diamond cubic Si (Fd-3m), substitutional Pt (Pt_{Si}), charge -1, spin 1/2, about C1 symmetry, nucleus: Si with 1 Pt at 2.34 Å and 3 Si at 2.34 to 2.38 Å, 2.34 Å from the atom with the most spin / r²SCAN on HSE06 geometries (remark: not the lowest state that a search found; the ground state is unsure) / spin density integrated over the atom's Voronoi cell 0.171 electrons
4H-SiC, H interstitial (H_{i}), 4H polytype, charge 0, spin 1/2, about C3v symmetry, nucleus: Si with 4 C at 1.88 to 1.89 Å, 2.48 Å from the atom with the most spin, mean of 3 alike / r²SCAN on HSE06 geometries (remark: this charge is never the stable one) / spin density integrated over the atom's Voronoi cell 0.004 electrons
monoclinic HfO2 (P21/c), F on O's site next to interstitial H, charge +1, spin 1/2, on the O site with 3 Hf at a mean 2.08 Å, about C1 symmetry, nucleus: Hf with 7 O at 2.05 to 2.24 Å, 3.34 Å from the atom with the most spin / DD-PBE0 on HSE06 geometries (remark: this charge is never the stable one) / spin density integrated over the atom's Voronoi cell 0.030 electrons